* monoclinic F₈SrTl₂ in C2/m, monoclinic: DFT (r2SCAN) electron density-of-states effective mass 0.45 m₀, effective density of states in the conduction band at room temperature 7.5e+18 cm^-3, spacing of the two lowest CBs 2.20 eV, hole eff. mass 10 m₀, hole density-of-states effective mass 20 m₀, valence-band effective DOS at room temperature 2.3e+21 cm^-3
* tetragonal Cu₄Ge₄Ta₅ in I4/m, tetragonal: DFT (r2SCAN) Im ε_inter at ħω = 0.5 eV 44, Im ε_inter at ħω = 0.75 eV 44, Im ε_inter at ħω = 1 eV 36, Im ε_inter at ħω = 1.25 eV 32, Im ε_inter at ħω = 1.5 eV 28, Im ε_inter at ħω = 2 eV 20